First-principles data

K2ClBr (space group R-3m, rhombohedral), (11-20) surface plane, slab thickness = 9.0 Å / r²SCAN / electron affinity: 1.11 eV
Zr4CAs4 (space group I4/mmm, tetragonal), (100) surface plane, slab thickness = 9.3 Å / PBEsol / surface energy: 0.67 J/m2
Mg6S5Se (space group P3m1, trigonal), As atom occupying a Se lattice site, 1 in every 4 substituted / PBEsol / substitution energy: 2.81 eV
Mn3ZnF8 (space group P2/m) / PBE+U / net moment: 1.25 μB/atom
wurtzite ZnSe (space group P63mc), (10-10) surface, 10.5 Å film / PET-OMAD-S (machine-learned potential) / surface energy: 0.35 J/m2; vs expt.: ZnSe (F-43m): surface energy 0.6 J/m² ((110) face, fracture energy, fracture experiments)
CdSe2O5 (space group C2/c, monoclinic), (001) surface plane, slab thickness = 13.1 Å / PBEsol+D3 / electron affinity: 3.55 eV
MgScB4 (space group Immm) / LDA / density of states within about 0.4 eV of the Fermi level: 0.200 states/eV per atom
ScRu (space group R-3m), neutral Ru-on-Sc antisite, under +2% of biaxial strain in the (111) plane, 32-atom cell / PBEsol / mean outward shift of the defect site's first shell of neighbours: -0.104 Å / largest shift of a host atom: 0.108 Å
Si4GeC3 (space group P-43m, cubic), Ga atom occupying a Si lattice site, 25% Ga-doped / LDA / density of states within about 0.4 eV of the Fermi level: 0.230 states/eV per atom
InAl2N2P (space group P3m1, trigonal), neutral P vacancy, 24-atom cell, μ_i = μ_i(pure element) / PET-MAD-S 1.6 (machine-learned potential) / defect formation energy: 2.30 eV
Hf3Zr2N5 (space group C2/m, monoclinic) / PBE / lattice constant a: 5.587 Å / lattice constant b: 3.231 Å / lattice constant c: 13.32 Å
Bi2O2Te (space group I4/mmm, tetragonal), (100) surface plane, slab thickness = 5.9 Å / PET-MAD-S 1.6 (machine-learned potential) / surface energy: 0.75 J/m2
ScAlB10N12 (space group Imm2) / LDA (remark: doubtful) / hole mass (harmonic mean over directions): 2.391 m_e
In2TeSe (space group R3m, rhombohedral), 2D slab, 3-layer-thick film / r²SCAN+D3(BJ) (remark: doubtful) / ionization energy: 5.03 eV
GeCr2SiTe6 (space group R3), sheet, 2 layers / LDA / net moment: 0.60 μB/atom
Hf5ZrC6 (space group C2/m, monoclinic), neutral C vacancy (next to 4 Hf and 2 Zr), 24 atoms per supercell / PBEsol / mean outward shift of the defect site's first shell of neighbours: 0.067 Å / largest shift of a host atom: 0.077 Å
La3AgAu3Sn4 (space group Cm, monoclinic) / PET-MAD-S 1.6 (machine-learned potential) / energy of formation: -0.76 eV/atom
SnGe (space group P3m1, trigonal), neutral Sn-on-Ge antisite defect (site 1 of 3), 24 atoms per supercell / r²SCAN / mean outward shift of the defect site's first shell of neighbours: 0.115 Å / largest shift of a host atom: 0.185 Å
Co3Pt2Ni3 (space group P-4m2, tetragonal), with +0.8% equibiaxial strain applied parallel to (001) / PBE / density of states within about 0.4 eV of the Fermi level: 1.176 states/eV per atom / spin polarisation near the Fermi level: -57.00 % / largest spin moment on one atom: 1.761 μB
L12 AuAg3 (space group Pm-3m, cubic), (111) surface plane, slab thickness = 7.0 Å / PBEsol / work function: 4.80 eV
HfTiSi4 (space group Amm2), neutral Si-on-Ti antisite, 30-atom cell / PBEsol / mean outward shift of the defect site's first shell of neighbours: -0.001 Å / largest shift of a host atom: 0.068 Å
RuCuAl4 (space group R-3m, rhombohedral), Si atom occupying an Al lattice site (4-fold site), 1 in every 16 substituted / PBEsol / lattice constant a: 4.068 Å / lattice constant c: 20.18 Å / mean distance from the doped site to its 4 nearest neighbours: 2.436 Å / change in volume per atom: -1.071 %
MoWO4Cl4 (space group Pm, monoclinic) / LDA (remark: doubtful: it includes the strain energy of another functional's geometry) / energy of mixing from WO2Cl2 and MoO2Cl2 in the Pmc21 structure: 1.714 meV/atom
Hf2TiS6 (space group C2/m, monoclinic) / LDA (remark: doubtful: it includes the strain energy of another functional's geometry) / energy of formation: -1.61 eV/atom
WTiC2 (space group R-3m, rhombohedral), (10-10) surface plane, slab thickness = 3.5 Å / PBE / density of states within about 0.2 eV of the Fermi level: 0.554 states/eV per atom
La5YO9 (space group P3m1, trigonal), Ba atom occupying a La lattice site (site 4 of 5), 1 in every 15 substituted / vdW-DF / calculated widest gap near the Fermi level: 4.035 eV / calculated gap between filled and empty levels: 0.000 eV
Hg2ZnS3 (space group Imm2, orthorhombic) / r²SCAN / elastic Debye temperature: 202.7 K
WMoSe2Te2 (space group Pmn21, orthorhombic), 2D slab, 2-layer-thick film / r²SCAN+rVV10 (remark: doubtful) / work function: 4.65 eV
Mg4SeTe3 (space group P3m1), (11-20) surface, 6.8 Å film / PBE / surface energy: 0.31 J/m2
Cs2AgGaF6 (space group Fm-3m, cubic), (110) surface plane, slab thickness = 9.5 Å / PBE+D3 / calculated smallest direct gap: 2.659 eV
clausthalite (PbSe), (110) surface plane, slab thickness = 8.6 Å / r²SCAN / surface energy: 0.30 J/m2
WGeSi (space group I4mm, tetragonal), (110) surface plane, slab thickness = 9.3 Å / r²SCAN / density of states within about 0.2 eV of the Fermi level: 0.548 states/eV per atom